Simulation summary

Crystal	Symmetry	Case	Theory	Remark	Highest optical phonon frequency at Γ [cm⁻¹]
CuAu-ordered GaAlN₂	#115	uniaxial strain ε = -3% along [001]	revPBE+D3(BJ)	without LO-TO splitting	703
Sc₂AlN₃	#139	(110) biaxial strain, ε = -1.2%	PET-OMat-S+D3(BJ) (machine-learned potential)	without LO-TO splitting	752
Ga₂AlBN₄	#156	-	PET-OMAD-S (machine-learned potential)	without LO-TO splitting	1097
WRuO4	P-421m	-	PET-OMat-S (machine-learned potential)	without LO-TO splitting	778
NaCs₃H₄	#47	-	PET-OMat-S (machine-learned potential)	without LO-TO splitting	767
cadmium zirconate	#161	-	MACE-MPA-0 (machine-learned potential)	without LO-TO splitting	701
InAl₃N₄	#156	uniaxial strain ε = -2.4% along [0001]	PET-OMat-S (machine-learned potential)	without LO-TO splitting	813
rocksalt lanthanum antimonide	#225	(001) biaxial strain, ε = +1.5%	PET-OMat-S (machine-learned potential)	without LO-TO splitting	114